With r2SCAN ΔSCF on r2SCAN+rVV10 geometries, we obtain for a surface Zr atom (bonded to 6 O, and to Cl of the adsorbate; 1.3 Å below the adsorbate-free surface's top heavy atom) beside the adsorbed product of the step MoO2Cl2 → MoO2Cl* + Cl* on clean monoclinic ZrO₂(1̄11) slab (adsorption density 0.75 nm⁻²) (remark: its lab check passed, but had no case like this; the product may have lower forms; less sure for a transition metal in a compound) a binding energy offset of the zirconium 3d5/2 photoemission peak from the substrate's own peak of 0.05 eV, a Zr 3d5/2 core-level shift excluding final-state screening, relative to the same line of the substrate of 0.03 eV and a core-hole screening contribution to the Zr 3d5/2 BE shift relative to the substrate signal of 0.02 eV.